Simulation summary

HSE predicts that BaGdCl5 [C2/c] has a theoretical bandgap of 5.23 eV.

r²SCAN gives Cu2CdGeTeS3 [Cm] a total magnetic moment per atom of 0.00 μB per atom.

r2SCAN+U gives low-temperature V3O5 a D_calc of 4.69 g/cc and a decomposition energy ΔE_d (compound minus competing phases) of -10 meV per atom. In the lab, it shows a density of 4.73 g/cm³.

r²SCAN gives CuFeO(PO4) [Pnma] an energy of the lowest non-altermagnetic order relative to the lowest altermagnetic order of -20.6 meV per magnetic atom.

r²SCAN gives CuMg3O4 [Pm-3m] a D_calc of 4.51 g/cc, a decomposition energy ΔE_d (compound minus competing phases) of 30 meV per atom, an energy of cohesion of 4.95 eV atom⁻¹ and a DOS at E_F of 0.17 per eV per atom.

r²SCAN gives Sn5Se6 [C2/m] a D_calc of 5.83 g/cc, a decomposition energy ΔE_d (compound minus competing phases) of 46 meV per atom, an energy of cohesion of 3.26 eV atom⁻¹ and a DOS at E_F of 0.36 per eV per atom.

r2SCAN+rVV10 predicts that GeI2Br2 [C2/c] has a bulk modulus K of 8 GPa.

diffusion Monte Carlo on cohesion (with LDA's fixed nodes, against r2SCAN) predicts that hexagonal perovskite Ba3MgSb2O9 has a ΔE_coh (DMC − DFT) of -0.01 eV atom⁻¹.

r²SCAN predicts that the (010) surface of Hf2NiGa3 [Cm] (no spin) has a work function φ of 4.46 eV.

r²SCAN gives ZrTiMo [Imma] a bulk modulus K of 146 GPa.

r²SCAN predicts that Y3Ag [Pnma] has a bulk modulus K of 47 GPa.

HSEsol gives Cd2MnTe3 [I-4m2] a total magnetic moment per atom of 0.00 μB per atom.

derived from diffusion Monte Carlo on cohesion (with LDA's fixed nodes) and from the RPA on formation and cohesion (on r2SCAN's orbitals) predicts that Li2SrSiSe4 [I-42m] has a cohesive-energy deficit in the random-phase approximation (RPA) of 0.19 eV atom⁻¹.

r²SCAN predicts that a CsK2AlO3(11-1) slab [C2/m] has a valence band maximum below the vacuum level of 2.32 eV.

r²SCAN predicts that U3Co2Si7 [Cmmm] has a largest atomic magnetic moment of 2.16 μB, a μ_0M_s of 0.00 T, a modulus of the electron spin polarization P(E_F) of 0.00 % and a magnetic energy difference ΔE = E_other − E_FM (lowest-energy other order) of -47 meV per magnetic atom.

r²SCAN predicts that Nb2Se2S [P2_1/m] has a D_calc of 6.24 g/cc, a decomposition energy ΔE_d (compound minus competing phases) of 50 meV per atom, an energy of cohesion of 5.27 eV atom⁻¹ and a DOS at E_F of 0.46 per eV per atom.